Computed values

Calculations on indium substituting for tungsten (In_W) (site 2 of 2) in MoNbSe8W2 (P3m1, #156) (1-in-8 replacement) with DFT (PBEsol) (remark: doubtful: it includes the strain energy of another functional's geometry) yield a substitution energy E_sub of 4.2 eV.

Calculations on tin substituting for titanium (Sn_Ti) in HfN2Ti (P-6m2, #187) (1-in-9 replacement) with DFT (PBEsol) yield a substitution energy E_sub of 6.8 eV.

With revPBE, we obtain for nickel substituting for cobalt (Ni_Co) in a sheet of CoNbTe2 (1-in-8 replacement) (remark: doubtful: it includes the strain energy of another functional's geometry) a substitution energy E_sub of -0.4 eV.

With rev-vdW-DF2, we obtain for cadmium substituting for aluminum (Cd_Al) (site 1 of 2) in AlN2Sc (P-3m1, #164) (1-in-12 replacement) (remark: doubtful: it includes the strain energy of another functional's geometry) a substitution energy E_sub of 5.8 eV.

With PBE+D3(BJ), we obtain for chlorine substituting for selenium (Cl_Se) in 2H-Se2W (1-in-16 replacement) (remark: doubtful: the cell may not be fully relaxed) a substitution energy E_sub of 1.0 eV.

With r2SCAN meta-GGA, we obtain for Ti substituting for Ta in TaWMo (I4mm) (1 in 9) a substitution energy E_sub of 0.1 eV.

With WC, we obtain for vanadium substituting for hafnium (site 1 of 2) in C5Hf2Si3 (Cm, #8) (1-in-6 replacement) (remark: doubtful: it includes the strain energy of another functional's geometry) a substitution energy E_sub of 0.4 eV.

Calculations on yttrium substituting for calcium (Y_Ca) in orthorhombic CaH2 (1-in-8 replacement) with r2SCAN meta-GGA yield a substitution energy E_sub of 0.7 eV.

Calculations on Ta substituting for Mo (next to 6 S) in MoSSe (P-6m2) (1 in 8) with PET-OMat-S+D3(BJ) (machine-learned potential) yield a substitution energy E_sub of -0.8 eV.

Calculations on As substituting for P (next to 3 Ga and 1 In) in InGa2P3 (Cm) (under -3.6% of biaxial strain in the (11-20) plane ({110} on the underlying cubic axes), 1 in 12) with PW91 (remark: doubtful: it includes the strain energy of another functional's geometry) yield a substitution energy E_sub of 0.2 eV.

With WC, we obtain for selenium substituting for nitrogen (Se_N) (site 3 of 4) in GeN4Si2 (P21/m, #11) (1-in-16 replacement) (remark: doubtful: it includes the strain energy of another functional's geometry) a substitution energy E_sub of 4.6 eV.

Calculations on Sn substituting for As in LiFeAs (P4/nmm) (1 in 8) with MACE-MPA-0 (machine-learned potential) yield a substitution energy E_sub of 1.5 eV.

Calculations on carbon substituting for nitrogen (C_N) (next to 3 Al and 1 In) in AlInN2 (P3m1, #156) (1-in-18 replacement) with DFT (PBEsol) yield a substitution energy E_sub of 4.0 eV.

With DFT-LDA, we obtain for tin substituting for arsenic (Sn_As) (site 3 of 3) in Al6As3PSb2 (P1, #1) (1-in-6 replacement) (remark: doubtful: it includes the strain energy of another functional's geometry) a substitution energy E_sub of 1.9 eV.

Calculations on Sn substituting for In in InAlPSb (P3m1) (1 in 9) with DFT (PBE) yield a substitution energy E_sub of 0.6 eV.

Calculations on As substituting for Se (site 1 of 3) in W3MoS5Se3 (Cm) (1 in 6) with PBE+D3(BJ) yield a substitution energy E_sub of 1.5 eV.

With DFT (PBEsol), we obtain for molybdenum substituting for niobium (Mo_Nb) in hexagonal B2Nb (1-in-8 replacement) a substitution energy E_sub of 1.3 eV.

Calculations on sulfur substituting for carbon (S_C) (next to 3 Nb and 2 Ta) in C2NbTa (P-6m2, #187) (1-in-16 replacement) with SevenNet-l3i5 (machine-learned potential) yield a substitution energy E_sub of -0.1 eV.

With PET-MAD-S 1.6 (machine-learned potential), we obtain for Sn substituting for Ge in a sheet of GeGaSbTe4 (1 in 4) a substitution energy E_sub of -0.5 eV.

Calculations on bismuth substituting for tin (Bi_Sn) (next to 3 Ge and 1 Sn) in Ge2SiSn3 (P3m1, #156) (1-in-12 replacement) with PET-MAD-S 1.6 (machine-learned potential) yield a substitution energy E_sub of 0.6 eV.

Calculations on chlorine substituting for selenium (Cl_Se) in NbS7SeTa3 (P3m1, #156) (1-in-4 replacement) with PBE+D3(BJ) yield a substitution energy E_sub of -1.1 eV.

With DFT (PBEsol), we obtain for molybdenum substituting for tungsten (Mo_W) in O3W (Im-3, #204) (1-in-8 replacement) (remark: doubtful: it includes the strain energy of another functional's geometry) a substitution energy E_sub of 1.0 eV.

With SevenNet-l3i5 (machine-learned potential), we obtain for Sb substituting for Si (next to 4 Sn) in Sn2GeSi (P3m1) (1 in 8) a substitution energy E_sub of 0.1 eV.

With PET-OMat-S (machine-learned potential), we obtain for lead substituting for indium (Pb_In) in Au2InLu (Fm-3m, #225) (1-in-8 replacement) a substitution energy E_sub of 0.7 eV.